Relaxed structures from a DFT study of these cases:
- RuO4 adsorbed on a full inhibitor layer of octylphosphonic acid (bound by OctPO3H2 → PC8H18O3* + ½ H2; 5.7 per nm²) on bare Ru(0001)
- the reaction [C8H17O3P]H* + RuO4 → [C8H17O3P]ORuO2(OH)* at a full inhibitor layer of octylphosphonic acid (bound by OctPO3H2 → PC8H18O3* + ½ H2; 5.7 per nm²) on bare Ru(0001)
- the reaction RuO4 → RuO3* + O* at a full inhibitor layer of octylphosphonic acid (bound by OctPO3H2 → PC8H18O3* + ½ H2; 5.7 per nm²) on bare Ru(0001)
- RuO4 adsorbed on a full inhibitor layer of octylphosphonic acid (bound by OctPO3H2 → PC8H18O3* + ½ H2; 5.7 per nm²), less one molecule per cell, on bare Ru(0001)
- the reaction RuO4 → RuO3* + O* at a full inhibitor layer of octylphosphonic acid (bound by OctPO3H2 → PC8H18O3* + ½ H2; 5.7 per nm²), less one molecule per cell, on bare Ru(0001)

They can include metastable forms and reference structures, such as a clean host or a free molecule. Learned potentials proposed many of the starting structures, and made any amorphous part.

A slab (C64H144O28P8Ru101), relaxed in r2SCAN+rVV10 with the first 50 atoms held:
345
Lattice="13.485 0 0 -6.7425 11.6784 0 0 0 35" pbc="T T F"
Ru 0 1.557 6
Ru 2.697 1.557 6
Ru 5.394 1.557 6
Ru 8.091 1.557 6
Ru 10.788 1.557 6
Ru -1.349 3.893 6
Ru 1.348 3.893 6
Ru 4.045 3.893 6
Ru 6.742 3.893 6
Ru 9.439 3.893 6
Ru -2.697 6.229 6
Ru 0 6.229 6
Ru 2.697 6.229 6
Ru 5.394 6.229 6
Ru 8.091 6.229 6
Ru -4.046 8.564 6
Ru -1.349 8.564 6
Ru 1.348 8.564 6
Ru 4.045 8.564 6
Ru 6.742 8.564 6
Ru -5.394 10.9 6
Ru -2.697 10.9 6
Ru 0 10.9 6
Ru 2.697 10.9 6
Ru 5.394 10.9 6
Ru 1.348 0.779 8.126
Ru 4.045 0.779 8.126
Ru 6.742 0.779 8.126
Ru 9.439 0.779 8.126
Ru 12.136 0.779 8.126
Ru 0 3.114 8.126
Ru 2.697 3.114 8.126
Ru 5.394 3.114 8.126
Ru 8.091 3.114 8.126
Ru 10.788 3.114 8.126
Ru -1.349 5.45 8.126
Ru 1.348 5.45 8.126
Ru 4.045 5.45 8.126
Ru 6.742 5.45 8.126
Ru 9.439 5.45 8.126
Ru -2.697 7.786 8.126
Ru 0 7.786 8.126
Ru 2.697 7.786 8.126
Ru 5.394 7.786 8.126
Ru 8.091 7.786 8.126
Ru -4.046 10.121 8.126
Ru -1.349 10.121 8.126
Ru 1.348 10.121 8.126
Ru 4.045 10.121 8.126
Ru 6.742 10.121 8.126
Ru 8.096 1.549 10.238
Ru -0.006 1.553 10.249
Ru 2.699 1.555 10.24
Ru 1.353 3.896 10.243
Ru 4.049 3.884 10.245
Ru 6.737 3.891 10.248
Ru -5.384 10.894 10.247
Ru 5.392 1.559 10.262
Ru 10.787 1.561 10.25
Ru -1.348 3.898 10.251
Ru 9.444 3.897 10.252
Ru -2.695 6.232 10.268
Ru 0.002 6.233 10.253
Ru 2.694 6.229 10.267
Ru 5.401 6.235 10.259
Ru 8.102 6.229 10.253
Ru -4.041 8.559 10.272
Ru -1.348 8.56 10.264
Ru 1.353 8.565 10.276
Ru 4.052 8.56 10.265
Ru 6.748 8.554 10.258
Ru -2.698 10.895 10.265
Ru -0.004 10.894 10.25
Ru 2.702 10.894 10.27
Ru 5.387 10.895 10.269
Ru 8.094 3.096 12.244
Ru 1.35 0.782 12.256
Ru 4.035 0.788 12.299
Ru 6.748 0.781 12.276
Ru 9.431 0.791 12.279
Ru 12.125 0.782 12.291
Ru 0.008 3.121 12.276
Ru 2.695 3.107 12.266
Ru 5.39 3.116 12.301
Ru 10.81 3.144 12.291
Ru 1.325 5.436 12.285
Ru 4.049 5.422 12.279
Ru 6.752 5.449 12.287
Ru 9.454 5.446 12.314
Ru -1.342 5.451 12.269
Ru 5.534 7.707 12.348
Ru -2.693 7.784 12.323
Ru 0.016 7.787 12.306
Ru 8.074 7.782 12.311
Ru -4.048 10.127 12.321
Ru -1.341 10.125 12.284
Ru 1.321 10.14 12.306
Ru 6.763 10.136 12.282
Ru 2.632 7.726 12.354
Ru 4.054 10.204 12.368
O 4.121 8.502 13.329
O 1.311 0.75 14.327
O 9.283 0.85 14.343
O 2.719 3.135 14.323
O 8.092 3.061 14.288
O -1.292 10.269 14.339
O 4.087 0.775 14.435
O 12.067 0.894 14.449
O 11.034 3.268 14.419
O 1.044 5.347 14.38
O 3.994 5.38 14.415
O 0.118 7.705 14.431
O 7.964 7.835 14.354
O -2.856 7.896 14.405
O 1.467 10.165 14.413
O 6.762 10.21 14.383
O 6.86 5.189 14.47
O 9.343 5.322 14.512
O -4.214 10.212 14.486
O 6.6 0.799 14.559
H 0.718 2.188 14.625
O 0.02 2.919 14.555
O 5.264 3.284 14.556
H 6.115 4.479 14.572
H -4.774 8.425 14.572
H 6.531 1.766 14.722
O 3.914 10.515 14.695
H 3.234 6.611 14.778
O 2.531 7.352 14.814
H 4.625 11.213 14.801
P 3.88 3.914 14.903
P 8.196 4.43 14.934
P -5.472 10.993 14.875
P -1.49 11.641 14.933
P 12.073 2.325 14.967
P 1.105 6.708 15.032
P 2.477 11.147 14.961
H -2.814 5.569 15.407
H -0.611 8.46 15.542
Ru 6.43 8.166 15.656
P -2.487 7.612 15.818
O -2.171 6.075 15.989
O -1.242 8.397 16.328
O 5.4 9.283 16.356
O 6.757 6.738 16.509
H 8.596 2.992 16.679
C 3.607 3.954 16.676
C 8.111 3.976 16.681
C -5.658 11.195 16.653
C -1.476 11.388 16.713
C 2.229 11.376 16.737
H 8.684 0.751 16.825
H 1.329 1.66 16.84
C 11.972 2.276 16.761
H 7.043 3.78 16.846
H 2.518 3.997 16.786
C 0.934 6.53 16.814
H 6.744 11.221 16.818
H 8.863 7.626 16.933
H -3.795 9.178 16.882
H -0.797 10.544 16.851
H -2.468 10.982 16.944
H 2.813 0.776 17.038
H 10.91 2.102 16.977
H -0.102 6.272 17.03
H 1.358 10.787 17.033
H 12.505 1.38 17.091
H 3.892 2.976 17.067
H -1.484 4.402 17.148
H 1.534 5.651 17.066
H 3.935 6.051 17.086
C -3.655 8.111 17.069
H -5.334 10.283 17.159
H 4.342 11.427 17.207
C 1.746 0.745 17.274
H 5.363 5.091 17.257
H 0.915 8.637 17.289
H 0.064 3.617 17.356
C 4.287 5.079 17.45
H 6.667 1.132 17.536
H 5.015 1.702 17.549
C -1.012 3.497 17.529
H 2.476 7.872 17.506
C 1.399 7.723 17.644
C 5.632 0.814 17.695
H 9.756 4.877 17.735
H 8.283 5.847 17.712
H 3.539 9.996 17.741
C 3.41 11.076 17.656
C 8.664 4.831 17.806
H -1.999 8.155 18.446
C -3.058 7.884 18.46
H -3.1 6.819 18.703
C 1.515 0.704 18.775
H 9.732 1.104 18.888
C 4.027 4.95 18.942
C 9.97 0.04 19.025
H 0.437 0.607 18.953
C -1.285 3.351 19.022
C 5.457 0.304 19.124
H 2.944 4.884 19.12
C 1.085 7.541 19.126
H 5.417 9.86 19.143
H 11.124 3.19 19.179
H 7.156 4.192 19.198
C 8.251 4.284 19.169
H -0.773 11.016 19.223
H -4.797 11.453 19.168
H 4.393 0.089 19.292
H 1.587 2.806 19.271
H 8.644 3.268 19.31
H 4.434 3.991 19.292
H 0.018 7.32 19.251
H -3.705 9.749 19.298
H 3.124 1.98 19.443
H -0.789 2.448 19.393
H 11.973 0.598 19.546
H -1.339 5.443 19.544
H 1.625 6.666 19.511
H 4.175 7.031 19.498
H 2.354 11.283 19.52
C 2.044 1.864 19.598
H 5.684 6.15 19.632
C -3.711 8.688 19.573
H 0.84 9.613 19.614
H 0.243 4.708 19.691
H -4.765 8.408 19.7
H 2.489 9.041 19.696
C 4.603 6.067 19.803
C -0.826 4.528 19.866
C 1.459 8.766 19.94
C 4.449 11.619 19.937
H 5.561 2.256 20.039
H 7.052 1.339 20.133
H 8.323 6.194 20.136
C 5.05 10.226 20.11
C 5.96 1.247 20.207
C 8.711 5.182 20.306
H 9.805 5.27 20.276
H 4.273 9.521 20.424
H -1.898 8.805 20.705
H 7.031 10.78 20.785
H 10.917 0.354 20.913
C -2.941 8.502 20.873
C 1.76 1.625 21.075
H -2.908 7.433 21.116
C 6.184 10.179 21.135
H 0.676 1.514 21.218
H 6.555 9.149 21.201
C 4.317 5.807 21.277
H 2.187 0.652 21.357
C -1.056 4.302 21.356
H 3.23 5.723 21.417
C 1.332 8.601 21.448
H -2.128 4.156 21.544
H 4.721 4.821 21.546
C 5.575 0.783 21.605
H 4.481 0.768 21.689
H -0.572 3.363 21.655
H 7.195 4.628 21.729
C 8.289 4.716 21.69
H 0.296 8.356 21.712
H -0.847 11.42 21.746
H 1.842 3.658 21.788
H 1.934 7.74 21.769
H -3.53 10.336 21.832
H 3.368 2.804 21.883
H 8.681 3.708 21.877
H 1.185 10.704 21.907
C 2.287 2.683 22.027
H 0.532 5.593 22.018
H -1.034 6.37 21.959
H 4.476 7.835 21.994
H 2.815 10.076 21.951
C -3.495 9.263 22.064
C -0.534 5.432 22.231
H 5.952 6.899 22.161
H -4.532 8.959 22.242
C 1.78 9.835 22.22
C 4.859 6.84 22.253
H 12.246 0.027 22.505
C 5.779 10.646 22.529
H 7.248 1.656 22.64
H 5.834 2.687 22.578
H 8.375 6.668 22.592
C 6.153 1.645 22.718
H 9.858 5.748 22.736
C 8.764 5.659 22.787
H 4.877 10.105 22.837
H -1.631 9.345 23.129
C -2.669 9.04 23.323
H -5.708 10.993 23.287
C 2.003 2.331 23.481
H -2.633 7.964 23.537
H 0.92 2.23 23.62
H 7.142 9.388 23.643
C 6.874 10.444 23.563
H 2.42 1.338 23.691
C -0.712 5.177 23.722
C 4.483 6.507 23.691
C 1.683 9.677 23.732
H 3.389 6.479 23.77
H -1.779 5.059 23.945
H 4.821 5.489 23.919
H -0.245 4.22 23.98
H 2.233 8.778 24.035
H 0.638 9.495 24.009
C 5.746 1.177 24.109
H 6.055 0.133 24.24
H 8.451 0.121 24.166
H 4.653 1.177 24.178
H 7.267 5.167 24.245
C 8.361 5.228 24.19
H 2.16 4.34 24.277
H -3.24 10.848 24.331
H 3.285 11.026 24.297
H 3.653 3.412 24.367
H 8.729 4.212 24.376
H 0.95 6.396 24.396
H -0.588 7.247 24.363
C 2.567 3.343 24.464
H 4.713 8.496 24.529
C 2.217 10.887 24.486
C -0.122 6.285 24.584
C -3.184 9.776 24.552
H 6.566 10.784 24.555
C 5.048 7.473 24.72
H 6.14 7.475 24.694
H -4.209 9.458 24.763
H 6.002 3.073 25.129
H 8.526 7.191 25.098
C 6.326 2.033 25.225
H 7.418 2.028 25.199
H -3.51 6.204 25.261
C 8.882 6.171 25.266
H 2.34 3.077 25.498
H -0.254 6.085 25.65
H -1.286 9.872 25.603
H 2.078 10.788 25.564
H 4.74 7.205 25.733
C -2.315 9.547 25.781
H -2.282 8.486 26.042
H 6.014 1.676 26.208
H 8.561 5.866 26.264
H -2.69 10.092 26.649

A slab (C64H144O28P8Ru101), relaxed in r2SCAN+rVV10 with the first 50 atoms held:
345
Lattice="13.485 0 0 -6.7425 11.6784 0 0 0 35" pbc="T T F"
Ru 0 1.557 6
Ru 2.697 1.557 6
Ru 5.394 1.557 6
Ru 8.091 1.557 6
Ru 10.788 1.557 6
Ru -1.349 3.893 6
Ru 1.348 3.893 6
Ru 4.045 3.893 6
Ru 6.742 3.893 6
Ru 9.439 3.893 6
Ru -2.697 6.229 6
Ru 0 6.229 6
Ru 2.697 6.229 6
Ru 5.394 6.229 6
Ru 8.091 6.229 6
Ru -4.046 8.564 6
Ru -1.349 8.564 6
Ru 1.348 8.564 6
Ru 4.045 8.564 6
Ru 6.742 8.564 6
Ru -5.394 10.9 6
Ru -2.697 10.9 6
Ru 0 10.9 6
Ru 2.697 10.9 6
Ru 5.394 10.9 6
Ru 1.348 0.779 8.126
Ru 4.045 0.779 8.126
Ru 6.742 0.779 8.126
Ru 9.439 0.779 8.126
Ru 12.136 0.779 8.126
Ru 0 3.114 8.126
Ru 2.697 3.114 8.126
Ru 5.394 3.114 8.126
Ru 8.091 3.114 8.126
Ru 10.788 3.114 8.126
Ru -1.349 5.45 8.126
Ru 1.348 5.45 8.126
Ru 4.045 5.45 8.126
Ru 6.742 5.45 8.126
Ru 9.439 5.45 8.126
Ru -2.697 7.786 8.126
Ru 0 7.786 8.126
Ru 2.697 7.786 8.126
Ru 5.394 7.786 8.126
Ru 8.091 7.786 8.126
Ru -4.046 10.121 8.126
Ru -1.349 10.121 8.126
Ru 1.348 10.121 8.126
Ru 4.045 10.121 8.126
Ru 6.742 10.121 8.126
Ru 8.095 1.549 10.238
Ru -0.006 1.553 10.249
Ru 2.699 1.555 10.24
Ru 1.353 3.896 10.243
Ru 4.049 3.883 10.245
Ru 6.737 3.89 10.248
Ru -5.384 10.894 10.247
Ru 5.391 1.559 10.263
Ru 10.787 1.561 10.25
Ru -1.348 3.898 10.251
Ru 9.444 3.897 10.252
Ru -2.696 6.232 10.268
Ru 0.002 6.233 10.253
Ru 2.694 6.229 10.267
Ru 5.401 6.233 10.256
Ru 8.102 6.228 10.253
Ru -4.041 8.559 10.271
Ru -1.348 8.56 10.264
Ru 1.353 8.565 10.276
Ru 4.052 8.561 10.265
Ru 6.748 8.555 10.257
Ru -2.698 10.895 10.265
Ru -0.004 10.894 10.251
Ru 2.703 10.894 10.271
Ru 5.386 10.895 10.269
Ru 8.093 3.097 12.245
Ru 1.349 0.781 12.256
Ru 4.035 0.788 12.3
Ru 6.748 0.781 12.276
Ru 9.431 0.791 12.28
Ru 12.125 0.782 12.291
Ru 0.007 3.121 12.276
Ru 2.694 3.107 12.266
Ru 5.39 3.117 12.303
Ru 10.81 3.144 12.292
Ru 1.325 5.436 12.285
Ru 4.048 5.421 12.279
Ru 6.751 5.449 12.288
Ru 9.454 5.446 12.315
Ru -1.343 5.451 12.269
Ru 5.532 7.704 12.34
Ru -2.693 7.784 12.323
Ru 0.016 7.788 12.306
Ru 8.073 7.782 12.309
Ru -4.049 10.126 12.32
Ru -1.341 10.125 12.285
Ru 1.322 10.14 12.306
Ru 6.761 10.136 12.282
Ru 2.632 7.726 12.356
Ru 4.054 10.204 12.369
O 4.127 8.5 13.328
O 1.31 0.749 14.327
O 9.287 0.849 14.343
O 2.719 3.135 14.321
O 8.088 3.065 14.288
O -1.292 10.27 14.339
O 4.087 0.775 14.434
O 12.068 0.893 14.447
O 11.034 3.267 14.418
O 1.042 5.347 14.378
O 3.99 5.38 14.414
O 0.115 7.705 14.43
O 7.968 7.837 14.353
O -2.856 7.896 14.405
O 1.47 10.165 14.413
O 6.76 10.207 14.386
O 6.859 5.197 14.476
O 9.342 5.322 14.512
O -4.216 10.213 14.483
O 6.601 0.8 14.559
H 0.718 2.189 14.626
O 0.02 2.919 14.554
O 5.264 3.287 14.555
H 6.112 4.489 14.578
H -4.768 8.427 14.564
H 6.531 1.767 14.723
O 3.919 10.511 14.698
H 3.232 6.615 14.777
O 2.528 7.355 14.805
H 4.631 11.207 14.806
P 3.878 3.915 14.903
P 8.194 4.433 14.937
P -5.474 10.993 14.877
P -1.49 11.641 14.934
P 12.073 2.324 14.967
P 1.103 6.709 15.03
P 2.481 11.145 14.963
H -2.815 5.569 15.407
H -0.614 8.461 15.543
Ru 6.445 8.169 15.652
P -2.49 7.612 15.819
O -2.172 6.075 15.989
O -1.244 8.397 16.328
O 5.398 9.261 16.403
O 6.72 6.744 16.55
H 8.591 2.993 16.682
C 3.601 3.951 16.676
C 8.107 3.978 16.683
C -5.66 11.193 16.653
C -1.477 11.388 16.714
C 2.23 11.376 16.738
H 8.684 0.75 16.825
H 1.326 1.658 16.843
C 11.971 2.274 16.76
H 7.039 3.785 16.847
H 2.512 3.992 16.784
C 0.935 6.531 16.811
H 6.742 11.214 16.818
H 8.858 7.627 16.934
H -3.796 9.178 16.882
H -0.798 10.545 16.851
H -2.469 10.983 16.944
H 2.81 0.775 17.039
H 10.909 2.101 16.975
H -0.101 6.273 17.027
H 1.359 10.786 17.032
H 12.503 1.378 17.09
H 3.887 2.972 17.065
H -1.485 4.401 17.147
H 1.535 5.652 17.064
H 3.928 6.047 17.089
C -3.658 8.11 17.069
H -5.335 10.28 17.158
H 4.342 11.427 17.211
C 1.743 0.743 17.275
H 5.355 5.09 17.259
H 0.915 8.638 17.288
H 0.063 3.616 17.356
H 6.666 1.132 17.537
C -1.013 3.495 17.528
C 4.28 5.075 17.452
H 2.476 7.874 17.505
H 5.014 1.703 17.55
C 1.4 7.725 17.643
C 5.631 0.814 17.696
H 9.752 4.88 17.737
H 8.278 5.849 17.713
H 3.541 9.997 17.744
C 3.41 11.077 17.659
C 8.661 4.834 17.808
H -2.002 8.153 18.446
C -3.061 7.883 18.461
H -3.104 6.818 18.704
C 1.512 0.701 18.776
H 9.728 1.105 18.89
C 4.02 4.945 18.944
C 9.968 0.041 19.027
H 0.434 0.603 18.955
C -1.288 3.349 19.021
C 5.456 0.303 19.124
H 2.938 4.879 19.123
C 1.084 7.54 19.124
H 5.414 9.861 19.145
H 11.121 3.188 19.177
H 7.152 4.195 19.201
C 8.247 4.286 19.17
H 0.018 7.319 19.249
H -0.774 11.016 19.223
H -4.799 11.45 19.169
H 4.392 0.089 19.292
H 1.583 2.803 19.272
H 8.639 3.269 19.31
H 4.428 3.987 19.294
H -3.707 9.749 19.297
H 3.12 1.978 19.444
H -0.792 2.447 19.392
H 11.971 0.599 19.547
H -1.344 5.441 19.543
H 1.624 6.666 19.509
H 4.17 7.028 19.497
H 2.352 11.283 19.523
C 2.041 1.861 19.6
H 5.678 6.146 19.631
C -3.714 8.688 19.573
H 0.839 9.612 19.614
H 0.239 4.708 19.689
H -4.767 8.409 19.7
H 2.488 9.041 19.696
C 4.597 6.064 19.803
C -0.829 4.527 19.865
C 1.458 8.765 19.94
C 4.447 11.62 19.94
H 5.559 2.256 20.039
H 7.05 1.339 20.134
H 8.322 6.195 20.138
C 5.048 10.228 20.112
C 5.959 1.247 20.207
C 8.709 5.182 20.308
H 9.803 5.268 20.278
H 4.27 9.523 20.426
H -1.899 8.805 20.704
H 7.029 10.781 20.787
H 10.915 0.357 20.915
C -2.943 8.502 20.872
C 1.757 1.622 21.077
H -2.91 7.433 21.116
C 6.182 10.18 21.136
H 0.674 1.511 21.22
H 6.552 9.15 21.203
C 4.313 5.805 21.277
H 2.185 0.65 21.359
C -1.059 4.3 21.355
H 3.226 5.722 21.419
C 1.331 8.6 21.448
H -2.13 4.152 21.544
H 4.716 4.819 21.547
C 5.573 0.782 21.606
H 4.479 0.768 21.69
H -0.573 3.362 21.653
H 7.193 4.631 21.732
C 8.287 4.717 21.693
H 0.295 8.355 21.712
H -0.848 11.419 21.746
H 1.84 3.656 21.788
H 1.933 7.739 21.769
H -3.53 10.337 21.832
H 3.366 2.802 21.883
H 8.678 3.708 21.88
H 2.813 10.075 21.95
H 1.183 10.703 21.906
C 2.285 2.681 22.027
H 0.529 5.592 22.015
H -1.037 6.369 21.957
H 4.475 7.834 21.994
C -3.496 9.264 22.064
C -0.537 5.431 22.229
H 5.95 6.897 22.158
H -4.533 8.961 22.243
C 1.779 9.835 22.22
C 4.857 6.838 22.252
H 12.244 0.028 22.508
C 5.778 10.648 22.531
H 7.247 1.656 22.64
H 5.833 2.687 22.578
H 8.375 6.669 22.594
C 6.152 1.644 22.719
H 9.856 5.748 22.738
C 8.763 5.66 22.789
H 4.876 10.106 22.84
H -1.631 9.342 23.129
C -2.67 9.04 23.323
H -5.708 10.994 23.287
C 2.003 2.33 23.482
H -2.635 7.963 23.537
H 0.919 2.229 23.623
H 7.143 9.39 23.644
C 6.874 10.446 23.564
H 2.42 1.338 23.693
C -0.713 5.177 23.721
C 4.483 6.506 23.692
C 1.682 9.677 23.731
H 3.39 6.478 23.773
H -1.78 5.06 23.945
H 4.822 5.488 23.919
H -0.246 4.22 23.979
H 2.233 8.778 24.035
H 0.637 9.494 24.009
C 5.745 1.176 24.109
H 6.055 0.133 24.24
H 8.449 0.121 24.165
H 4.652 1.176 24.178
H 7.266 5.171 24.247
C 8.359 5.23 24.192
H 2.16 4.34 24.275
H -3.237 10.849 24.33
H 3.283 11.028 24.295
H 3.654 3.414 24.365
H 8.727 4.215 24.379
H 0.95 6.397 24.39
H -0.588 7.248 24.359
C 2.567 3.344 24.463
H 4.715 8.496 24.528
C 2.216 10.887 24.484
C -0.121 6.286 24.58
C -3.183 9.777 24.552
H 6.567 10.786 24.556
C 5.051 7.473 24.718
H 6.143 7.476 24.69
H -4.209 9.461 24.763
H 6.002 3.073 25.128
H 8.529 7.195 25.097
C 6.326 2.033 25.225
H 7.418 2.029 25.198
H -3.511 6.204 25.263
C 8.881 6.174 25.267
H 2.342 3.079 25.498
H -0.251 6.087 25.646
H -1.285 9.871 25.602
H 2.078 10.789 25.563
H 4.746 7.206 25.732
C -2.314 9.548 25.781
H -2.283 8.487 26.043
H 6.014 1.677 26.208
H 8.559 5.872 26.265
H -2.688 10.095 26.648
